DFT results

[r2SCAN with semicore states] indium gallium oxide (amorphous, 1 In per 1 Ga), O atom (bonded to 1 In and 2 Ga at 1.85 to 2.08 Å), defect-free, melt-quenched sample 5 (remark: such values missed their lab check; a learned potential made the glass): electric quadrupole coupling constant C_Q of the O-17 nucleus = 3.98 MHz
[r2SCAN meta-GGA] an N vacancy with added H near the interface of HfO2 on GaN(0001), 1.5 Å into the GaN from interface 1, the Ga face, (0001), of GaN against HfO2 (remark: one site in one model; a metastable level in HSE06; includes a wider rearrangement of the stack; its depth differs with its charge; the same calculation in HSE06 missed its lab check): +1/0 trap level above the GaN valence band edge = 1.85 eV